With transition-state theory on PBEsol, we obtain for a single Zn adatom at a close-packed step of V(110) (remark: the same calculation in r2SCAN+rVV10 missed its lab check on barriers) a terrace hopping rate per path at 25 °C of 3.5e+10 s⁻¹.

Calculations on the gas-phase ion-pair formation e⁻ + SePh2 → SePh⁻ + Ph⁺ + e⁻ with ωB97M-V//ωB97X-D3(BJ) (remark: not checked against measurements) yield a minimum energy thermochemically required for the reaction at 0 K of 8.95 eV.

Calculations on the reaction 19 W(s) + W((CH3)3CN)2(N(CH3)2)2(g) → 4 W2N(s) + 12 WC(s) + 15 H2(g) with r2SCAN+rVV10//rev-vdW-DF2 (remark: this method missed its lab check, putting depositions too far uphill) yield an electronic reaction energy ΔE_r of -1.70 eV, a reaction Gibbs energy at 200 °C with all gaseous species at partial pressures of 1 bar of -12.39 eV, a reaction Gibbs energy at 300 °C with all gaseous species at partial pressures of 1 bar of -13.88 eV and a reaction Gibbs energy at 400 °C with all gaseous species at partial pressures of 1 bar of -15.39 eV.

Calculations on gaseous CoF2Cl (name: chlorodifluorocobalt) with binary-encounter-Bethe (BEB) theory on Hartree-Fock orbitals with an ωB97M-V threshold (remark: not checked against measurements) yield a σ_ion (total, electron impact, 15 eV) of 0.249 Å².

With optB88-vdW//rev-vdW-DF2, we obtain for SiFN(CH3)2 adsorbed on the (110) facet of tetragonal-phase MoSi2 terminated by molybdenum and silicon (remark: the same calculation in rev-vdW-DF2 missed its lab check) a formation energy relative to CH4(g), NH3(g), SiH4(g), HF(g) and H2(g) of -1.12 eV.

With r2SCAN, we obtain for a (11-20)-oriented surface of hexagonal Al3Ir (P63/mmc) (Na3As structure, slab thickness 17.1 Å, relaxed in a 1×1 cell, interlayer spacing 2.13 Å at the cut, mixed Ir–Al termination on both surfaces, Al at a depth of 0.05 Å from the outermost atom) an outward displacement from the ideal bulk position of 0.10 Å, an in-plane displacement from the bulk position of 0.05 Å, a Bader charge of 1.30 e and a d_min(Al-Ir) of 2.573 Å.

Calculations on gaseous Te(OtBu) (name: (tert-butoxo)tellurium) with ωB97M-V//ωB97X-D3(BJ) (remark: not checked against measurements) yield an adiabatic ionization energy (AIE) of 7.96 eV.

With LAK on r2SCAN geometries, we obtain for lead-doped SnO2 (P42/mnm) with [Pb_Sn] = 5.7×10²⁰ cm⁻³ (2.08% of that sublattice) (without spin-orbit coupling, periodic arrangement of neutral dopant atoms, undoped bulk r2SCAN cell dimensions) (remark: not checked against measurements) an electron–dopant scattering potential (rms matrix element × cell volume) for states 0.57 Å⁻¹ apart and 1.07 eV from the band edge of 210 eV Å³.

With HSE06, we obtain for interstitial H near the interface of nitrided SiO2 on 4H-SiC(11-20) (1.4 Å into the amorphous SiO2 from interface 1, bonded to 1 N at charge +1, bonded to 1 Si at charge -1) (remark: one site in one model; one charge is only metastable; the H stays a proton, with its electrons on the stack's own atoms; its depth differs with its charge; this method missed its lab check) an E_t − E_v (+1/0), 4H-SiC of 3.57 eV, a +1/0 transition level below the CBM of 4H-SiC of -0.44 eV, a (+1/0) charge transition level above the a-SiO2 VBM of 6.12 eV and an E_CBM(a-SiO2) − ε(+1/0) of 1.36 eV.

Calculations on hydroxylated α-Al2O3(1-102), with 4.1 terminal OH and 4.1 bridging OH per nm², after replacing 5.8 OH per nm² by Br (1.22 nm² slab cell) with HSE06//r2SCAN+rVV10 (remark: a rebuilt layer, which a real surface needn't reach; the starting surface has a lower form) yield a shift of the vacuum level from the unmodified surface, relative to the potential deep in the slab of 2.20 eV.

With r2SCAN on HSE06 geometries, we obtain for Be on Ga's site next to P on N's site in wurtzite GaN (P63mc) (charge 0, spin 1/2, about Cs symmetry, nucleus: N with 1 Be at 1.73 Å and 3 Ga at 1.96 to 1.97 Å, 2.99 Å from the atom with the most spin, mean of 2 alike) (remark: in a test radical the isotropic part was over 25% off the all-electron value) a ¹⁴N Fermi contact hyperfine constant of 12.2 MHz and a nitrogen-14 anisotropic hyperfine parameter (A∥ − a)/2 of 4.05 MHz.

With r2SCAN, we obtain for B replacing Al next to Mg replacing Al in w-aluminum nitride (charge -1, atom: Mg with 4 N at 2.01 to 2.07 Å, part of the defect) a ground-state q_Bader(Mg) of 1.61 e.

Calculations on a Zn atom (neighbours O at 1.96, 2.07, 2.14 and 2.16 Å; H at 1.82 Å; nearest metal Zn at 2.96 Å; 1.82 Å from the defect) at two interstitial H from a split H2 (charge 0; as one H on metal and a hydroxyl; the metals nearest to either H are Zn at 1.8 Å, In at 2.0 Å, Zn at 2.5 Å, In at 2.6 Å and In at 2.6 Å) in indium zinc oxide (amorphous, 2 In per 1 Zn) with r2SCAN (remark: not checked against measurements; a learned potential made the glass; with the core hole its sign may differ) yield a Zn 1s binding energy shift in the initial-state approximation, relative to the Zn mean in the pristine film of 0.23 eV and an initial-state Zn 1s core-level binding energy shift relative to the same atom in the defect-free structure of -0.03 eV.

With r2SCAN+rVV10, we obtain for the reaction H2 → H* + H* (dissociative adsorption) on monolayer MoS2, with one top S in 16 missing (A_cell = 1.40 nm²) (remark: a much lower form of the product may exist; a structure isn't fully relaxed) a length of the new hydrogen–sulfur bond in the reaction product of 1.35 Å and a length of the new hydrogen–molybdenum bond in the reaction product of 1.86 Å.

With PBE0-D3(BJ) on r2SCAN+rVV10 geometries, we obtain for one H2 molecule in non-crystalline SnO2 (at one cell's bottleneck, in a ring of 4 Sn and 4 O atoms, centred 1.57 Å from the nearest atom of the undisturbed glass, closest contact H to O 1.82 Å) (remark: not checked against measurements; a learned potential made the glass; bonds of the glass change; for the intact gas, which may also react with the glass) an energy barrier for permeation from the gas phase to the highest saddle point on the most favourable path through the glass of 1.85 eV and a diffusion energy barrier ΔE_diff (top of the easiest pathway through the glass, with the lowest-energy site as zero) of 1.79 eV.

With r2SCAN+rVV10, we obtain for HCOOH on the clean Ti-terminated TiN(111) surface (molecularly adsorbed at 1.08 per nm²) (remark: the slab's magnetism is unchecked; the slab's magnetism is probably much exaggerated; at best metastable, as a reacted form is lower in r2SCAN+rVV10) an E_def(surface) of 0.10 eV, an adsorbate deformation energy of 3.69 eV, an interaction energy of the deformed adsorbate and surface of -6.87 eV, an adsorption energy contribution from nonlocal vdW correlation of -0.30 eV, a change in zero-point vibrational energy on adsorption of -0.01 eV and a highest harmonic vibrational frequency of the adsorbate of 3617 cm^-1.

With harmonic transition-state theory on RPBE//rev-vdW-DF2, we obtain for the reaction SiH3CH3* → CH3* + SiH3* on Ni/Si-terminated NiSi(111) precovered with 1.9 Me-amd per nm² (1.54 nm² cell, Me-amd: N,N'-dimethylacetamidinate) (remark: the layer rearranges into a higher form than its reference, and a lower one may exist; the barrier may be too high, as the path starts above the reactants' lowest state; the search may have missed a lower arrangement of the layer; only an estimate, as no saddle converged) a 300 °C reverse rate constant per site at unit coverages, log10(k/s⁻¹) of -17.0.

With HSE06 on r2SCAN geometries, we obtain for an O atom (bonded to 1 Ga and 2 Zn; 3.38 Å from the defect) at interstitial H (charge -1; as H on metal; nearest metals Ga at 1.6 Å, Ga at 2.5 Å, Zn at 2.7 Å, Ga at 2.8 Å and Zn at 3.0 Å) in amorphous Ga-Zn oxide (Ga:Zn = 1:1) (remark: such values missed their lab check; a learned potential made the glass; usually not the lowest form at this charge; includes a lasting rearrangement of the glass) a C_Q (e²qQ/h) of ¹⁷O of 5.38 MHz.

Calculations on an O atom (bonded to 3 In and 1 Zn at 2.05 to 2.28 Å) in indium zinc oxide (amorphous, 1 In per 2 Zn) (pristine structure from quench run 6) with r2SCAN with semicore states (remark: such values missed their lab check; a learned potential made the glass) yield a C_Q (e²qQ/h) of ¹⁷O of -2.76 MHz.

Calculations on Al replacing Zr next to N replacing O in HZO (Pc) (polar orthorhombic phase, Hf and Zr in alternate (001) planes, charge -1, spin 1/2, on the O site with 1 Hf and 2 Zr at a mean 2.11 Å, about C1 symmetry, nucleus: O with 2 Hf at 2.05 to 2.12 Å and 1 Zr at 2.16 Å, 2.88 Å from the atom with the most spin) with r2SCAN on HSE06 geometries (remark: in a test radical the isotropic part was over 25% off the all-electron value) yield a ¹⁷O isotropic hyperfine coupling constant of -8.50 MHz and a ¹⁷O anisotropic HFCC A_aniso (A∥ = A_iso + 2A_aniso) of -3.57 MHz.

With harmonic transition-state theory on rev-vdW-DF2, we obtain for the reaction IrCp(CO)2* → IrCp(CO)* + CO* on Ir(111) precovered with 1.9 (Cp) per nm² (slab cell with a surface area of 1.61 nm²) (remark: this method missed its lab check on clean surfaces' barriers; an adsorbate's ring lies on the surface, and has nearly left its metal; the layer has a lower arrangement that the search missed; may be too fast, as any rise to the separated fragments isn't counted) a log10(k_f/s⁻¹) at 200 °C of 12.5, a log10(k_f/s⁻¹) at 300 °C of 12.8 and a log10(k_f/s⁻¹) at 400 °C of 13.0.

Calculations on the aqueous cleavage of the In-O bond of In(OH)F(H2O)-OIn(OH)2(H2O) (a cluster model of In2O3) by HCl (3 further explicit waters, etchant at 1 mol/L, its parts already together, a path on which the metal first binds the new group) with ωB97M-V/C-PCM//B3LYP-D4 (remark: this method missed its lab check; the change with temperature is unreliable; the metal has fewer neighbors than in many solids, so may react far more easily than its film; the metal may hold too few waters; ωB97M-V's barriers on metals are below measured ones; forms with a further bridge, which can be much lower, were left out) yield a log10 of the reaction rate per bond in 1/s from the Eyring equation at 80 °C with the preassociated etchant complex at 1 M of 6.2.

Calculations on a Zn atom (bonded to 4 O; 3.07 Å from the defect) at an O vacancy holding one H (charge +1; as H on metal; the missing O was bonded to 1 In, 1 Ga and 1 Zn; nearest metals Zn at 1.9 Å, In at 2.2 Å, In at 3.0 Å, Zn at 3.1 Å and Zn at 3.1 Å) in a-In–Ga–Zn–O with cation ratio In:Ga:Zn = 2:1:3 with r2SCAN (remark: not checked against measurements; a learned potential made the glass; includes a lasting rearrangement of the glass; without the cell's charged background, about 0.2 eV higher per unit of positive charge; with the core hole its sign may differ) yield a Zn 1s binding energy shift in the initial-state approximation, relative to the Zn mean in the pristine film of -0.35 eV and an initial-state Zn 1s core-level binding energy shift relative to the same atom in the defect-free structure of -0.44 eV.

With r2SCAN+rVV10, we obtain for fluorine substituting for selenium in a free-standing black-phosphorus-like puckered SnSe monolayer (remark: one charge is never the lowest in HSE06 (negative U); such values missed their lab check) an ε(0/+) − E_v of 1.03 eV, an E_c − ε(0/+) of 0.36 eV, an ε(+1/0) vs. vacuum of -3.63 eV, an ε(-/0) − E_v of 0.86 eV, an E_c − ε(-/0) of 0.53 eV and an ε(0/-1) vs. vacuum of -3.80 eV.